chalcopyrite CdSnP2 in I-42d by an estimate of the branch point (r2SCAN+rVV10) -> charge neutrality level (CNL) measured from the top of the valence band 0.28 eV
tetragonal InTlTe2 by an estimate of the branch point (r2SCAN) -> charge neutrality level (CNL) measured from the top of the valence band 0.48 eV
rock-salt PbTe by an estimate of the branch point (r2SCAN+rVV10) -> charge neutrality level (CNL) measured from the top of the valence band 0.41 eV
Al2Ca3As4 in C2/c, no. 15 by an estimate of the branch point (r2SCAN) -> charge neutrality level (CNL) measured from the top of the valence band 0.30 eV
ZnBaOS in Cmcm, no. 63 by an estimate of the branch point (r2SCAN) -> charge neutrality level (CNL) measured from the top of the valence band 1.60 eV
sphalerite-type CdSe by an estimate of the branch point (r2SCAN+rVV10) -> charge neutrality level (CNL) measured from the top of the valence band 1.25 eV
BaS3 in P-421m, no. 113 by an estimate of the branch point (r2SCAN) -> charge neutrality level (CNL) measured from the top of the valence band 0.62 eV
In5P3S3 in Cm, no. 8 by an estimate of the branch point (r2SCAN+rVV10) -> charge neutrality level (CNL) measured from the top of the valence band 0.73 eV
BeGeAs2 in I-42d by an estimate of the branch point (r2SCAN+rVV10) -> charge neutrality level (CNL) measured from the top of the valence band 0.00 eV
Ga2SrO4 in P21/c, no. 14 by an estimate of the branch point (r2SCAN) -> charge neutrality level (CNL) measured from the top of the valence band 3.25 eV
thortveitite-type Ca2As2O7 in C2/m by an estimate of the branch point (r2SCAN) -> charge neutrality level (CNL) measured from the top of the valence band 3.20 eV
zinc-blende ZnO by an estimate of the branch point (r2SCAN) -> charge neutrality level (CNL) measured from the top of the valence band 2.30 eV
ZnSrO2 in Pnma, no. 62 by an estimate of the branch point (r2SCAN) -> charge neutrality level (CNL) measured from the top of the valence band 2.43 eV
Ca4As2O in I-42d by an estimate of the branch point (r2SCAN+rVV10) -> charge neutrality level (CNL) measured from the top of the valence band 0.80 eV